Calculated properties

Within r2SCAN, ZrPdGa [Cm, No. 8] is found to have a density of 8.668 g/cm³, a mean nearest-neighbour distance of 2.719 Å and an average distance from Zr to its 12 nearest neighbors of 2.998 Å.

Within PBEsol, CdZr2Au3 [P4/mmm, No. 123] is found to have a density of 13.08 g/cm³, a mean nearest-neighbour distance of 2.927 Å, a length of lattice vector a of 3.092 Å, a c of 11.76 Å and an avg. NN distance at the Cd site (12 neighbors) of 2.983 Å.

Within r2SCAN, Sc2ZnSi2 [P4/mbm, No. 127] is found to have a density of 4.088 g/cm³, a mean nearest-neighbour distance of 2.538 Å, a length of lattice vector a of 6.525 Å, a c of 4.034 Å and an avg. NN distance at the Zn site (4 neighbors) of 2.575 Å.

WMnMoAl [F-43m, No. 216] was studied in r2SCAN, where its density equals 10.07 g/cm³, its mean nearest-neighbour distance equals 2.686 Å, its length of lattice vector a equals 6.203 Å and its avg. NN distance at the Mo site (8 neighbors) equals 2.686 Å.

Within r2SCAN, MgCdZnO3 [P6_3mc, No. 186] is found to have a density of 5.240 g/cm³, a mean nearest-neighbour distance of 1.995 Å, a length of lattice vector a of 3.334 Å, a c of 16.47 Å and an avg. NN distance at the O site (4 neighbors) of 2.052 Å.

Within r2SCAN, CuZnAl4 [I4_1/amd, No. 141] is found to have a density of 3.995 g/cm³, a mean nearest-neighbour distance of 2.498 Å, a length of lattice vector a of 5.813 Å, a c of 11.65 Å and an avg. NN distance at the Cu site (8 neighbors) of 2.488 Å.

Within r2SCAN, WTiSi2 [P4mm, No. 99] is found to have a density of 8.349 g/cm³, a mean nearest-neighbour distance of 2.608 Å, a length of lattice vector a of 3.274 Å, a c of 5.341 Å and an avg. NN distance at the Ti site (14 neighbors) of 2.858 Å.

RuZn2Ga [P6_3/mmc, No. 194] was studied in r2SCAN, where its density equals 8.258 g/cm³, its mean nearest-neighbour distance equals 2.505 Å, its length of lattice vector a equals 4.199 Å, its c equals 7.941 Å and its avg. NN distance at the Ru site (11 neighbors) equals 2.654 Å.

Ta2VCo2Ni [C2/m, No. 12] was studied in r2SCAN, where its density equals 12.55 g/cm³, its mean nearest-neighbour distance equals 2.494 Å, its length of lattice vector a equals 8.107 Å, its lattice constant b equals 4.864 Å, its c equals 4.774 Å and its β (conventional cell) equals 124.1 °.

RuRhP [F-43m, No. 216] was studied in r2SCAN, where its density equals 9.315 g/cm³, its mean nearest-neighbour distance equals 2.387 Å, its length of lattice vector a equals 5.513 Å and its avg. NN distance at the Rh site (4 neighbors) equals 2.387 Å.

Within r2SCAN+D3(BJ), NbSeS [Pm] is found to have a density of 5.388 g/cm³, a mean nearest-neighbour distance of 2.508 Å, an average distance from Se to its 3 nearest neighbors of 2.602 Å and an average distance from S to its 3 nearest neighbors of 2.469 Å.

W2Ru5Cu [Amm2] was studied in r2SCAN, where its density equals 14.07 g/cm³, its mean nearest-neighbour distance equals 2.655 Å, its length of lattice vector a equals 4.320 Å, its lattice constant b equals 5.470 Å, its c equals 9.353 Å and its avg. NN distance at the Cu site (12 neighbors) equals 2.684 Å.